Simulation summary

WC run on Ga6Al2P7As (space group P3m1), +2.25% biaxial strain in the (0001) plane finished: m_e* = 0.17 mₑ
DFT (PBEsol) run on lanthanum lutetium oxide (LaLuO₃) (space group C2/m, no. 12) finished: m_e* = 1.18 mₑ
DFT (PBEsol) run on Mn₂LiNaO₄ (space group P2, no. 3), uniaxially strained by -3% along [001] (remark: doubtful: the k-points may have missed a band edge, or a crossing of bands) finished: m_e* = 1.77 mₑ
DFT-LDA run on Hg₂BrI (space group I4mm, no. 107), +3% (110) biaxial strain finished: m_e* = 0.30 mₑ
DFT-LDA run on layered lithium niobite finished: m_e* = 1.62 mₑ
DFT (PBE) run on ZrPbSc₂O₆ (space group Pmn2₁, no. 31), uniaxially strained by +3% along [100] (remark: doubtful) finished: m_e* = 6.83 mₑ
DFT (r2SCAN) run on ZrHfSrBaO₆ (space group Pmmm, no. 47), uniaxially strained by +0.5% along [001] finished: m_e* = 0.51 mₑ
PBE+D3 run on calcium carbonate (CaCO₃) (space group Pnma, no. 62), +1.6% (001) biaxial strain finished: m_e* = 1.34 mₑ
LDA+U run on VTaO₅ (space group Pmc2₁, no. 26), lattice fixed to that of TaNbO₅ finished: m_e* = 1.36 mₑ
vdW-DF-cx run on Zr₃Ge₃N₈ (space group R-3m, no. 166) finished: m_e* = 0.52 mₑ
DFT (PBE) run on AlGa₃N₄ (space group Pm, no. 6) finished: m_e* = 0.20 mₑ
DFT (PBEsol) run on In₂GeSiO₇ (space group Cm, no. 8) finished: m_e* = 0.29 mₑ
PBEsol+D3(BJ) run on bismuth(III) sulfide (Bi₂S₃), freestanding sheet, isotropic in-plane strain of +2% finished: m_e* = 0.24 mₑ
vdW-DF-cx run on InScO₃ (space group R32, no. 155) finished: m_e* = 0.35 mₑ
DFT (PBE) run on ZrP₂S₆ (space group Fdd2, no. 43), -2.4% (100) biaxial strain (remark: doubtful) finished: m_e* = 2.00 mₑ
PBE+D3(BJ) run on MoWS₂Se₂ (space group P3m1, no. 156), at a pressure of 1.5 GPa finished: m_e* = 0.51 mₑ
DFT (PBEsol) run on MoWSe₄, freestanding sheet, +1.5% uniaxial strain along the shortest lattice vector finished: m_e* = 0.44 mₑ
rev-vdW-DF2 run on metatelluric acid (H₂TeO₄) (space group P2₁2₁2₁, no. 19), -2.25% (001) biaxial strain finished: m_e* = 0.56 mₑ
WC run on KCsO (space group F-43m, no. 216) finished: m_e* = 0.36 mₑ
DFT (PBE) run on Y₄Sb₂Se₃ (space group P-43m, no. 215), lattice fixed to that of Y₄Sb₂Te₃ finished: m_e* = 0.26 mₑ
BLYP run on ScPb2NbO6 (space group Amm2), -0.5% biaxial strain in the (001) plane (remark: doubtful) finished: m_e* = 1.05 mₑ
DFT (PBE) run on Rb₆SbPTe₈ (space group Amm2, no. 38) finished: m_e* = 0.71 mₑ
DFT (PBEsol) run on calcium fluoride (CaF₂) (space group Fm-3m, no. 225), +1% (001) biaxial strain finished: m_e* = 0.54 mₑ
r2SCAN+D3(BJ) run on Cd2TeSe (space group Cm), +1.5% uniaxial strain along [010] finished: m_e* = 0.09 mₑ